r²SCAN+U predicts that SrFe(AsO4)2 [C2/m] has a closest As–O contact distance of 1.65 angstrom, a closest Fe–O contact distance of 1.82 angstrom and a closest Sr–O contact distance of 2.54 angstrom.

r²SCAN + spin-orbit coupling gives Na2SrCeF8 [I-4m2] a valence-band spin splitting of 0.00 meV and a spin splitting of the conduction band of 0.00 meV.

r²SCAN+rVV10 predicts that C18H14Cl2N2Pd [C2/c] has a formation energy from the elements of -0.08 eV per atom.

r²SCAN gives Ni2HfAl [P63/mmc] a ρλ product along the least favorable axis of 16.4 ×10⁻¹⁶ Ω m².

r²SCAN+rVV10 shifted to the HSE06 gap gives C8H16N4S2 [P-1] a refractive index n (λ → ∞) of 1.76, a high-frequency dielectric constant ε∞ of 3.11, an optical constant n at 589 nm of 1.82, a zero-frequency electronic birefringence Δn(0) of 0.261, a double refraction for 589 nm light of 0.327 and a direct absorption onset at α = 1 μm⁻¹ of 2.70 eV.

r²SCAN gives LaMg6In2 [P4/mmm] a volume of 24.9 Å3/atom.

r²SCAN predicts that BaRuO4 [P21/c] has an effective mass of electrons along the crystallographic b axis of 14 m0, an electron effective mass at 11° from the c axis of 18 m0 and an effective mass of conduction electrons along a direction inclined 11° to the reciprocal lattice vector a* of 26 m0.

r²SCAN+rVV10 gives C14H16N2OS [P21] a mean Bader effective charge QB of C of 0.12 e, a mean Bader effective charge QB of H of 0.04 e, a mean Bader effective charge QB of O of -0.72 e, a mean Bader effective charge QB of N of -0.94 e and a mean Bader effective charge QB of S of 0.31 e.

r²SCAN shifted to the HSE06 gap predicts that Sr2TmNbO6 [Imm2] (remark: 4f levels left out) has a direct absorption onset at α = 1 μm⁻¹ of 4.92 eV, a calculated absorption onset relative to the band gap of 0.39 eV, a direct absorption onset at α = 10 μm⁻¹ of 5.17 eV, a direct optical absorption coefficient α at λ = 589 nm of 0.00 per μm and an ideal PCE at 0.5 μm absorber thickness (direct transitions only) of 0.0 %.

r²SCAN predicts that C36 Laves phase MgNi2 has a volume scaling exponent of the magnetic moment of 2.48 and a bulk modulus (K) of 137 GPa.

r²SCAN+rVV10 gives Tl2ReBr4Cl2 [C2/m] a VB1–VB2 splitting in the spin channel of the VBM of 0.00 eV.

r²SCAN predicts that LaNi [Cmcm] has a ⟨V_Bader⟩(La) of 24.2 Å3 and a ⟨V_Bader⟩(Ni) of 21.3 Å3.